Simulation summary

titanium vanadium oxide (TiVO4) (Pmn2_1, orthorhombic)
functional: r²SCAN
remark: doubtful: it includes the strain energy of another functional's geometry
E_form: -2.95 eV atom⁻¹

titanium tungsten telluride (TiWTe8) (P422, tetragonal)
functional: GGA-PBEsol
E_form: -0.22 eV atom⁻¹

intermetallic Ti2NbAl9 (C2/m, monoclinic)
functional: GGA-PBE
E_form: -0.41 eV atom⁻¹

Si6C5Ge (P3m1, trigonal)
functional: LDA
remark: doubtful: it includes the strain energy of another functional's geometry
E_form: -0.05 eV atom⁻¹

Hg4S3Te (P3m1, trigonal)
functional: GGA-PBEsol
remark: doubtful
E_form: -0.13 eV atom⁻¹

GeSSe, isolated sheet
functional: GGA-PBE
E_form: -0.14 eV atom⁻¹

copper tin oxide (CuSnO2) (P4/nmm, tetragonal)
functional: PBE+D3(BJ)
E_form: -0.87 eV atom⁻¹

calcium lead hafnium oxide (CaPbHf2O6) (Amm2, orthorhombic)
functional: GGA-PBE
remark: doubtful: it includes the strain energy of another functional's geometry
E_form: -2.88 eV atom⁻¹

TaSi4CGe4 (Cm, monoclinic)
functional: PET-MAD-S 1.6 (machine-learned potential)
E_form: 0.31 eV atom⁻¹

WMoSe2Te2 (P-6m2, hexagonal)
functional: SevenNet-0+D3(BJ) (machine-learned potential)
E_form: -0.43 eV atom⁻¹

BaSrNF (R3m)
functional: PBE+SOC
E_form: -2.04 eV atom⁻¹

copper oxide (CuO) (P4_2/mmc, tetragonal)
functional: AM05
E_form: -0.55 eV atom⁻¹
observed: CuO (monoclinic, C2/c): formation enthalpy -0.8043 eV/atom (298 K)

intermetallic MnCoNi2 (F-43m, cubic)
functional: PET-OMat-S (machine-learned potential)
E_form: 0.05 eV atom⁻¹

neodymium iron antimonide (Nd3Fe3Sb7) (P6_3/m, hexagonal)
functional: GGA-PBE
E_form: -0.56 eV atom⁻¹

strontium calcium ruthenium oxide (SrCaRu2O6) (I-42m, tetragonal)
functional: GGA-PBEsol
remark: doubtful: it includes the strain energy of another functional's geometry
E_form: -1.99 eV atom⁻¹

NbW3Te8 (Pm)
functional: LDA
remark: doubtful: it includes the strain energy of another functional's geometry
E_form: -0.20 eV atom⁻¹